Simulation summary

Task: estimate the r²SCAN result for lutetium at the calcium position (LuCa) in scheelite-type CaMoO4 (1 in 8).
Answer: a-axis length 5.204 angstrom, length of lattice vector c 11.32 angstrom, average bond length at the dopant site (8 nearest neighbors) 2.335 angstrom and atomic volume change ΔΩ/Ω_0 -1.436 %

Q: What does r²SCAN give for Sn substituting for Si (next to 5 Si, 1 Ta and 4 W) in TaW2Mo2Si10 in I4/mmm (5% Sn)?
A: The a-axis length is 3.237 angstrom, the length of lattice vector c is 39.84 angstrom, the average bond length at the dopant site (10 nearest neighbors) is 2.736 angstrom and the atomic volume change ΔΩ/Ω_0 is 2.358 %.